- Y4AlCl5 [C2/m]: r²SCAN shortest distance between two atoms 2.729 Å
- copper indium selenide Cu₃InSe₄ [I4̄2m], (100) facet, t_film = 5.6 Å: HISS electron affinity 4.06 eV
- Hf1 Nb1 S2 Te2 [P2/m], freestanding sheet, 2L: HSE06+D3(BJ) density of states within about 0.2 eV of the Fermi level 0.463 states/eV per atom
- palladium copper selenide PdCu₂Se₄ [Imma], neutral missing Se atom (v_Se) (next to 2 Cu and 2 Pd), 28 atoms per supercell, pure elements as reference: r²SCAN formation energy 0.91 eV
- intermetallic MgPb₅Cu₄In₄ [C2/m]: r²SCAN calculated band gap 0.00 eV
- Nb4Rh [R-3m], (10-11) surface, 11.4 Å film: GGA-PBEsol surface energy 2.88 J/m²
- (100) intermetallic Mg₅Zn₄ surface [I4/mmm], t_film = 4.4 Å: r²SCAN surface energy 0.85 J/m²
- vanadium gold aluminum boride V₄AuAlB₂ [Amm2]: r²SCAN lattice constant a 13.31 Å, lattice constant b 2.961 Å, lattice constant c 5.131 Å, density 7.378 g/cm³, mean distance to the nearest neighbour 2.239 Å, mean distance from Al to its 12 nearest neighbours 2.843 Å
- L12 Ni₃Ge, Sn on the Ge site (Sn_Ge), 1/8 substitution: SOGGA density of states within about 0.4 eV of the Fermi level 0.705 states/eV per atom
- intermetallic Ti₃Ir₂Pd [P4/mmm], neutral Ti antisite on the Pd site (Ti_Pd), 24 atoms per supercell, pure elements as reference: r²SCAN formation energy 1.32 eV
- intermetallic HfZr₂Ru₃ [P4/mmm], Nb on the Hf site (Nb_Hf), 1/4 substitution: r2SCAN-L density of states within about 0.4 eV of the Fermi level 0.435 states/eV per atom
- lanthanum aluminum oxide LaAl₃O₆ [C2/c], (001) facet, t_film = 8.2 Å: r²SCAN calculated smallest direct gap 3.760 eV